First-principles data

At the PBEsol level, the band of the Ge-H stretch of GeH bonded to three Si (one mode per cell) at the reacting site after the step SnH4(g) → SnH3* + H* (at neighbouring atoms of two dimers in one row (bare Ge and bare Ge)) on pristine Si(001)(2×1) (cell area 2.4 nm²) (remark: not checked against measurements; the product may have lower forms; rough, from few k-points) shows an infrared intensity (per cell, summed over both in-plane directions) of 57 km/mol. According to PBEsol, the band of the antisymmetric C-H stretch of CH3 bonded to Si (5 modes per cell) at the reacting site after the step SiMe3Cl → SiMe3* + Cl* on bare monoclinic HfO2(-111) (1.3 nm² cell) (remark: not checked against measurements; the product may have lower forms; rough, from few k-points) has an infrared intensity (per cell, summed over both in-plane directions) of 23 km/mol. At the PBEsol level, the band of the Hf-N stretch of N bonded to two C and Hf (mixed with the torsion of CH3 bonded to N; the lower in wavenumber of 2 such; one mode per cell) at the reacting site after the step Hf(NMe2)4 → Hf(NMe2)3* + NMe2* on Ru(0001), with a quarter layer of O in hcp hollows (2×2) (cell area 1.0 nm²) (remark: not checked against measurements; the product may have lower forms) shows an infrared intensity (per cell, field normal to the surface) of 0.1 km/mol. According to rev-vdW-DF2, the band of the antisymmetric deformation of CH3 bonded to N (mixed with the umbrella of CH3 bonded to N; the lower in wavenumber of 2 such; one mode per cell) at the reacting site after the step Ti(NMe2)4 → Ti(NMe2)3* + NMe2* on bare Ir(111) (1.0 nm² cell) (remark: not checked against measurements; the product may have lower forms) has an infrared intensity (per cell, field normal to the surface) of 0.0 km/mol. According to rev-vdW-DF2, the band of the C-C stretch of CH3 bonded to C (one mode per cell) at the reacting site after the step O-SiMe3* + ZnEt2 → O-ZnEt* + SiMe3Et (earlier: SiMe3(NMe2) binds at O-H and loses NMe2 as HNMe2) on hydroxylated α-cristobalite SiO2(101) (single silanols, 4.9 OH/nm²) (cell area 1.6 nm²) (remark: not checked against measurements; the product may have lower forms) has an infrared intensity (per cell, field normal to the surface) of 0.0 km/mol. According to r2SCAN+rVV10, the band of the antisymmetric Si-N stretch of NH bonded to two Si (2 modes per cell) at the reacting site before the step N-H* + HfBr4 → N-HfBr3* + HBr on β-Si3N4(0001) surface terminated with 6.0 NH2 and 6.0 NH per nm² (cell area 1.5 nm²) (remark: not checked against measurements; less sure, as it couples to atoms that were held) has an infrared intensity (per cell, field normal to the surface) of 5.6 km/mol. At the r2SCAN+rVV10 level, the band of the Al-O stretch of OH bonded to two Al (the higher in wavenumber of 2 such; 3 modes per cell) at the reacting site after the step O-H* + Hf(MeCp)2Me(OMe) → O-Hf(MeCp)2(OMe)* + CH4 on hydroxylated α-Al2O3(0001) (15.3 bridging OH/nm²) (cell area 1.4 nm²) (remark: not checked against measurements; the product may have lower forms) shows an infrared intensity (per cell, field normal to the surface) of 120 km/mol. According to rev-vdW-DF2, the band of the O-H stretch of hydrogen-bonded OH bonded to Hf and In (one mode per cell) at the reacting site before the step O-H* + O-HfCl3* → (O)2HfCl2* + HCl (earlier: HfCl4 binds at O-H and loses Cl as HCl) on amorphous InGaZnO4 with a surface OH density of 6.9 nm⁻² (cell area 1.2 nm²) (remark: not checked against measurements; one small patch, and a learned potential made the glass) has an infrared intensity (per cell, field normal to the surface) of 230 km/mol. At the PBEsol level, the band of the rock of SH2 bonded to Zn (mixed with the wag of SH2 bonded to Zn; the higher in wavenumber of 2 such; one mode per cell) at the reacting site after the step S-H* + HfCl4 → S-HfCl3* + HCl on H2S-covered zinc-blende ZnS(110) (one molecule per topmost Zn, degree of dissociation into SH and H equal to 1/3) (cell area 1.2 nm²) (remark: not checked against measurements; the product may have lower forms; rough, from few k-points) shows an infrared intensity (per cell, summed over both in-plane directions) of 8.5 km/mol. At the PBEsol level, the band of the symmetric Hf-N stretch of N bonded to two C and Hf (mixed with the rock of CH3 bonded to N; symmetric N-C stretch of CH3 bonded to N; one mode per cell) at the reacting site after the step Si-H* + Hf(NMe2)4 → Si-Hf(NMe2)3* + HNMe2 on 4H-SiC(0001) with 1 ML of H atop the surface Si atoms (cell area 1.0 nm²) (remark: not checked against measurements; the product may have lower forms) shows an infrared intensity (per cell, field normal to the surface) of 1.3 km/mol. According to rev-vdW-DF2, the band of the O-H stretch of weakly hydrogen-bonded OH bonded to Ge and Hf (one mode per cell) at the reacting site after the step O-H* + HfCl4 → O-HfCl3* + HCl on OH/H-terminated Ge(100)-(2×1) (one of each per dimer, all OH on the same side of the dimer row) (cell area 1.3 nm²) (remark: not checked against measurements; the product may have lower forms) has an infrared intensity (per cell, field normal to the surface) of 24 km/mol. At the r2SCAN+rVV10 level, the band of the torsion of CH3 bonded to three Rh (one mode per cell) at the reacting site after the step InMe3 → InMe2* + Me* on clean Rh(111) (cell area 1.0 nm²) (remark: not checked against measurements; the product may have lower forms) shows an infrared intensity (per cell, field normal to the surface) of 0.0 km/mol. According to PBEsol, the band of the S-H stretch of SH bonded to three Mo (one mode per cell) at the reacting site after the step H2S → SH* + H* (H2S dissociates at a bond to H) on O-covered Mo(110) (2×1, 0.5 ML, threefold hollows) (cell area 1.1 nm²) (remark: not checked against measurements; the product may have lower forms) has an infrared intensity (per cell, field normal to the surface) of 1.0 km/mol. At the rev-vdW-DF2 level, the band of the wag of AsH2 bonded to Si (one mode per cell) at the reacting site after the step AsH3(g) → AsH2* + H* (at the two atoms of one dimer (bare Si and bare Si)) on clean Si0.75Ge0.25(001)-2×1 (2.4 nm² cell) (remark: not checked against measurements; the product may have lower forms) shows an infrared intensity (per cell, field normal to the surface) of 4.2 km/mol.